Calculations on Ba2CaBiO6 (R-3) with HSE yield a density of states within about 0.4 eV of the Fermi level of 0.716 states/eV per atom.
Calculations on the neutral gold vacancy (VAu) (site 3 of 3) in Sr2Au4InGa3 (P-4m2) (30 atoms/cell) with MS1 yield a density of states within about 0.4 eV of the Fermi level of 0.440 states/eV per atom.
With r²SCAN, we obtain for the neutral arsenic vacancy (VAs) in Ba2Au2SnAs (P-6m2) (24 atoms/cell) (remark: doubtful) a density of states within about 0.4 eV of the Fermi level of 0.392 states/eV per atom.
With GGA-PBEsol, we obtain for Li substituting for Cu (next to 2 Al, 6 Cu and 4 Pt) in Pt4Cu5Al (P-1) (1 in 15) a density of states within about 0.4 eV of the Fermi level of 0.397 states/eV per atom.
With LDA (VWN), we obtain for BaPt2Cu2Au (Cccm) a density of states within about 0.4 eV of the Fermi level of 0.429 states/eV per atom.
With r²SCAN+SOC, we obtain for BaLaCuO4 (I4mm) a density of states within about 0.4 eV of the Fermi level of 0.259 states/eV per atom.
With r²SCAN+SOC, we obtain for a neutral Au vacancy (13-fold site) in MgAu8Al2 (P-1) (33-atom cell) a density of states within about 0.4 eV of the Fermi level of 0.251 states/eV per atom.
Calculations on a cobalt-for-arsenic substitution (CoAs) in Cu3AsS4 (P-43m) (site fraction 1/4) with GGA-PBEsol yield a density of states within about 0.4 eV of the Fermi level of 0.482 states/eV per atom.
Calculations on a tin-for-lead substitution (SnPb) in La2Pd2Pb (P4/mbm) (site fraction 1/6) with r²SCAN+SOC yield a density of states within about 0.4 eV of the Fermi level of 0.556 states/eV per atom.
With GGA-PBEsol, we obtain for a scandium-for-barium substitution (ScBa) in cubic perovskite BaMoO3 (x_Sc = 14.3%) (remark: doubtful: the cell's symmetry or starting geometry may have kept it from a lower structure) a density of states within about 0.4 eV of the Fermi level of 0.473 states/eV per atom.
Calculations on a gallium-for-silicon substitution (GaSi) in nickel monosilicide (NiSi) (Pmmn) (site fraction 1/16) with HSE yield a density of states within about 0.4 eV of the Fermi level of 0.186 states/eV per atom.
Calculations on LaPt6Ga4 (P-6m2) with GGA-PBEsol yield a density of states within about 0.4 eV of the Fermi level of 0.408 states/eV per atom.
Calculations on a neutral As vacancy (next to 3 Mo and 1 Nb) in MoNbAs3 (C2/m) (30-atom cell) with r²SCAN yield a density of states within about 0.4 eV of the Fermi level of 0.476 states/eV per atom.
Calculations on a silver-for-platinum substitution (AgPt) (4-fold site) in Ca2Pt3PdAl4 (P-4m2) (site fraction 1/12) with HSE yield a density of states within about 0.4 eV of the Fermi level of 0.398 states/eV per atom.
With r²SCAN, we obtain for an arsenic-for-gold substitution (AsAu) in TiAu4 (C2/m) (site fraction 1/24) a density of states within about 0.4 eV of the Fermi level of 0.547 states/eV per atom.
Calculations on a cadmium-for-iridium substitution (CdIr) (12-fold site) in Ir3Si (I4/mcm) (x_Cd = 16.7%) with HSE12s yield a density of states within about 0.4 eV of the Fermi level of 0.386 states/eV per atom.
With r²SCAN, we obtain for a neutral vanadium-on-silicon antisite (next to 2 Hf, 2 Si and 4 Ti) in HfTi2VSi8 (P1) (36 atoms/cell) a density of states within about 0.4 eV of the Fermi level of 0.381 states/eV per atom.
With MS-PBEl, we obtain for SrRhIrGe2 (F222) a density of states within about 0.4 eV of the Fermi level of 0.288 states/eV per atom.
Calculations on TiMo3Se7Te (P1) with SOGGA11 yield a density of states within about 0.4 eV of the Fermi level of 0.416 states/eV per atom.
With HSE, we obtain for a scandium-for-niobium substitution (ScNb) in Nb3Au (Pm-3n) (site fraction 1/24) a density of states within about 0.4 eV of the Fermi level of 0.909 states/eV per atom.
Calculations on AgSn2TeSe3 (R-3m) with optB88-vdW yield a density of states within about 0.4 eV of the Fermi level of 0.424 states/eV per atom.
Calculations on Zr substituting for Ta in Ta2AlC MAX phase (P63/mmc) (25% Zr) with OFR2 yield a density of states within about 0.4 eV of the Fermi level of 0.332 states/eV per atom.
Calculations on Ga substituting for Hf in rock-salt HfC (Fm-3m) (1 in 16) with r²SCAN-L yield a density of states within about 0.4 eV of the Fermi level of 0.204 states/eV per atom.
Calculations on NbO (Pm-3m) with SCAN yield a density of states within about 0.4 eV of the Fermi level of 0.351 states/eV per atom.